Crystal	Symmetry	Case	Method	Remark	Result
Ru2 Ta1 V1 (1 1 0)	#123	4.1 Å film	r²SCAN	-	work function 4.5 eV
Ni3Fe	Pmmn	(100) surface, 4.0 Å film	PW91	-	net magnetization 1.2 Bohr magnetons per atom
PbCl2 (lead chloride)	-	substitutional Te impurity at the Cl site in a sheet, 4.17% Te	HSE06	doubtful	ionization potential 7.1 eV
Co1 Si1 V1	#119	neutral Co vacancy, under -1% of biaxial strain in the (001) plane (on the ordered crystal's own axes), 24-atom cell	PBEsol	doubtful: the moment doesn't fit the electron count, so bands are partly filled on this k-mesh	net spin magnetic moment per cell 0.734 Bohr magnetons; maximum local spin moment 0.155 Bohr magnetons
Mo1 S2 Se1 Te1 W1	#156	-	PBEsol	doubtful: it includes the strain energy of another functional's geometry	mixing enthalpy with respect to P3m1 WMoSeTe3 and P3m1 WMoSeS3 18.32 meV/atom
Ge1 Ni1 Pd1 Si1 (0 1 0)	#26	5.9 Å film	RPBE	-	electronic DOS in a window of about ±0.2 eV centered on the Fermi energy 0.548 states/eV per atom
Al3 Ga1 In2 S2 Se4	-	2D slab	PBE	-	computed VBM–CBM gap 1.9 eV
Mo1 Nb1 S6 W1	#8	-	rev-vdW-DF2	-	electronic DOS in a window of about ±0.2 eV centered on the Fermi energy 0.333 states/eV per atom
Ni3 Si8 Ti5	#6	-	PBE	-	electronic DOS in a window of about ±0.4 eV centered on the Fermi energy 0.519 states/eV per atom
ordered Ga0.2Al0.8As (1 0 0)	#44	6.1 Å film	PBEsol	doubtful: it includes the strain energy of another functional's geometry	specific surface energy 0.8 J m-2
S1 Se1 W1	#164	2D slab, 3 layers	PBE+D3(BJ)	doubtful	ionization potential 5.2 eV
hawleyite (cadmium sulfide)	-	(1 1 0) facet, 8.3 Å film	PW91	doubtful: it includes the strain energy of another functional's geometry	specific surface energy 0.4 J m-2
HfGeO4	Cmmm	neutral O interstitial, 24-atom cell, from the pure elements	vdW-DF-cx	doubtful: it includes the strain energy of another functional's geometry	formation enthalpy 0.9 eV
ordered Ta0.5Nb0.5C	#187	-	PBE	-	ΔEf -0.5 eV/atom
As1 In4 P2 Sb1	#1	substitutional Sn impurity at the Sb site, 1 in 4	HSE06	doubtful	net spin magnetic moment per cell 0.005 Bohr magnetons; maximum local spin moment 0.003 Bohr magnetons
Ge1 Ir1 Pt1 Si1	#6	-	PET-MAD-S 1.6 (machine-learned potential)	-	shear modulus (VRH average) 79.06 GPa; polycrystalline Young's modulus (Hill) 203.8 GPa; VRH Poisson's ratio 0.289
pyrite-type CdSe2 (0 0 1)	-	6.7 Å film	PBE	-	specific surface energy 0.1 J m-2
ordered GaAs0.5Sb0.5	#156	-	r²SCAN	-	cell parameter a 4.162 Å; c lattice constant 6.875 Å; mass density 5.412 g/cm3; average nearest-neighbour interatomic distance 2.512 Å; smallest interatomic separation 2.466 Å
Ge4 Mn1 Ta1	#12	-	PET-OMat-S (machine-learned potential)	-	cell volume per atom 15 A^3/atom
In4 S1 Se2 Te1	#160	neutral In interstitial, 32-atom cell	RPBE+D3	-	computed ε(lowest unoccupied) − ε(highest occupied) 0.000 eV
Ge1 Mg1 O6 Ti2	-	2D slab	PBEsol	doubtful	ionization potential 6.7 eV
Se4 Sn1 Ti1	#156	substitutional Ga impurity at the Ti site, 1 in 4	PBE	doubtful: it includes the strain energy of another functional's geometry	energy of substitution 2.6 eV
ScIn2GaO6	R3	neutral Sc vacancy, 40-atom cell, from the pure elements	r2SCAN+D3(BJ)-ATM	-	formation enthalpy 14.3 eV
Pb4 Sn1 Te5 (11-20)	#166	9.1 Å film	PBEsol	-	ionization potential 4.7 eV